Calculations on slip by 1/3[-12-10] on (10-10) in InP in P63mc (between atomic planes 2.41 Å apart) with r²SCAN (remark: not checked against measurements) yield a γ_usf with in-plane atomic positions held fixed and relaxation along the plane normal of 1016 mJ/m², a position of the unstable stacking fault as a fraction of the slip vector (normal relaxation only) of 0.5 and a peak restoring shear stress from the GSFE curve, normal-only relaxation of 8.05 GPa.
Calculations on glide on (10-10) with slip vector 1/3[-12-10] in ZnO in P63mc, No. 186 (interplanar spacing at the slip plane 1.85 Å, 2% biaxial tensile strain in the slip plane) with PBEsol on r²SCAN geometries (remark: not checked against measurements) yield a γ_usf with in-plane atomic positions held fixed and relaxation along the plane normal of 1221 mJ/m².
With RPBE on r²SCAN geometries, we obtain for glide on (10-10) with slip vector 1/3[-12-10] in Os in P63/mmc, No. 194 (remark: not checked against measurements; the true top may lie between two points) an unstable stacking fault energy γ_usf with in-plane relaxation also allowed of 1374 mJ/m².
With r²SCAN, we obtain for glide on (111) with slip vector 1/2[1-10] in CoSi2 in Fm-3m, No. 225 (interlayer gap 1.52 Å at the cut, pre-stretched by 3% along the slip-plane normal, stress held constant and its work counted) (remark: not checked against measurements) a γ_usf with in-plane atomic positions held fixed and relaxation along the plane normal of 1723 mJ/m², a position of the unstable stacking fault as a fraction of the slip vector (normal relaxation only) of 0.5 and a peak restoring shear stress from the GSFE curve, normal-only relaxation of 15.58 GPa.
With PBEsol on r²SCAN geometries, we obtain for glide on (0001) with slip vector 1/3[1-100] in GaN in P63mc, No. 186 (glide-set plane, n-type with a carrier density of 2×10²⁰ cm^-3) (remark: not checked against measurements) a γ_usf with in-plane atomic positions held fixed and relaxation along the plane normal of 1829 mJ/m² and a GSFE at full slip (normal relaxation only) of 40.4 mJ/m².
With RPBE on r²SCAN geometries, we obtain for glide on (001) with slip vector 1/2[110] in AuCu3 in Pm-3m, No. 221 (cut between adjacent atomic planes with a spacing of 1.87 Å) (remark: not checked against measurements) a γ_usf with in-plane atomic positions held fixed and relaxation along the plane normal of 575 mJ/m² and a GSFE at full slip (normal relaxation only) of 23.2 mJ/m².
With HSE06 on r²SCAN geometries, we obtain for glide on (001) with slip vector 1/2[110] in ZnTe in F-43m, No. 216 (cut between adjacent atomic planes with a spacing of 1.53 Å) (remark: not checked against measurements) a γ_usf with in-plane atomic positions held fixed and relaxation along the plane normal of 1477 mJ/m².
Calculations on glide on (111) with slip vector 1/2[1-10] in Ge in Fd-3m, No. 227 (shuffle set) with r²SCAN (remark: not checked against measurements) yield an unstable stacking fault energy γ_usf with in-plane relaxation also allowed of 1437 mJ/m² and a fractional slip displacement at the energy maximum, with lateral as well as normal relaxation of 0.5.
With LDA on r²SCAN geometries, we obtain for slip by 1/2[1-11] on (110) in V in Im-3m (under 3% tensile strain along the plane's normal, counting the work against that constant stress) (remark: not checked against measurements) a γ_usf with in-plane atomic positions held fixed and relaxation along the plane normal of 683 mJ/m².
With HSE06 on r²SCAN geometries, we obtain for glide on (111) with slip vector 1/2[1-10] in InAs in F-43m, No. 216 (glide-set slip) (remark: not checked against measurements; the cell has little or no gap) an unstable stacking fault energy γ_usf with in-plane relaxation also allowed of 1054 mJ/m².
With PBEsol on r²SCAN geometries, we obtain for glide on (0001) with slip vector 1/3[2-1-10] in Sc in P63/mmc, No. 194 (remark: not checked against measurements) an unstable stacking fault energy γ_usf with in-plane relaxation also allowed of 240 mJ/m².
Calculations on slip on (01-10) with slip vector [0001] in VSi2 in P6222, No. 180 (cut between adjacent atomic planes with a spacing of 0.64 Å) with r²SCAN (remark: not checked against measurements; this method probably overstates the magnetism) yield a γ_usf with in-plane atomic positions held fixed and relaxation along the plane normal of 3021 mJ/m², a position of the unstable stacking fault as a fraction of the slip vector (normal relaxation only) of 0.23 and a peak restoring shear stress from the GSFE curve, normal-only relaxation of 39.52 GPa.